According to transition-state theory with Eckart tunneling on CCSD(T)//ωB97X-D3(BJ), the gas-phase reaction InCl3 + HBr → InBrCl2 + HCl (remark: the same calculation in ωB97M-V missed its lab check on rates; overstated, as the saddle lies below the reactants; its basis overbinds saddles with such heavy atoms, so the barrier is probably too low) has a log₁₀[k_∞(100 °C)/(cm³ molec⁻¹ s⁻¹)] of -10.9, a log₁₀[k_∞(200 °C)/(cm³ molec⁻¹ s⁻¹)] of -11.3, a log₁₀[k_∞(300 °C)/(cm³ molec⁻¹ s⁻¹)] of -11.6 and a log₁₀[k_∞(400 °C)/(cm³ molec⁻¹ s⁻¹)] of -11.7.

According to transition-state theory with Eckart tunneling on ωB97M-V//ωB97X-D3(BJ), the gas-phase reaction WBr5 + H2O2 → W(OOH)Br4 + HBr (remark: this method missed its lab check on rates; strong spin-orbit coupling is left out) has a log₁₀[k_∞(100 °C)/(cm³ molec⁻¹ s⁻¹)] of -17.4, a log₁₀[k_∞(200 °C)/(cm³ molec⁻¹ s⁻¹)] of -16.8, a log₁₀[k_∞(300 °C)/(cm³ molec⁻¹ s⁻¹)] of -16.4 and a log₁₀[k_∞(400 °C)/(cm³ molec⁻¹ s⁻¹)] of -16.1.

According to transition-state theory with Eckart tunneling on PW6B95-D3(BJ)//ωB97X-D3(BJ), the gas-phase oxygen transfer Ru(CH3)Cp(CO) + N2O → RuO(CH3)Cp(CO) + N2 (remark: the same calculation in ωB97M-V missed its lab check on rates; spin-contaminated; needs a change of spin, so may be far slower; a far lower saddle may exist) has a log10 of the singlet-channel high-pressure limiting rate coefficient in cm³ molecule⁻¹ s⁻¹ at 100 °C of -21.5, a log10 of the singlet-channel high-pressure limiting rate coefficient in cm³ molecule⁻¹ s⁻¹ at 200 °C of -19.9, a log10 of the singlet-channel high-pressure limiting rate coefficient in cm³ molecule⁻¹ s⁻¹ at 300 °C of -18.8 and a log10 of the singlet-channel high-pressure limiting rate coefficient in cm³ molecule⁻¹ s⁻¹ at 400 °C of -18.1.

According to transition-state theory with Eckart tunneling on PW6B95-D3(BJ)//ωB97X-D3(BJ), the homogeneous gas reaction MoO2Cl2 + HBr → MoO(OH)BrCl2 (addition route) (remark: not checked against measurements; may be far slower at low pressure) has a log₁₀[k_∞(100 °C)/(cm³ molec⁻¹ s⁻¹)] of -21.4, a log₁₀[k_∞(200 °C)/(cm³ molec⁻¹ s⁻¹)] of -19.8, a log₁₀[k_∞(300 °C)/(cm³ molec⁻¹ s⁻¹)] of -18.7 and a log₁₀[k_∞(400 °C)/(cm³ molec⁻¹ s⁻¹)] of -17.8.